Computed values

Compound & Space group & Functional & Calculated E$_{gap}$ [eV] \\
\hline
tetragonal silver tungsten selenide Ag$_{2}$WSe$_{4}$ & I$\bar{4}$2m & vdW-DF-cx & 0.90 \\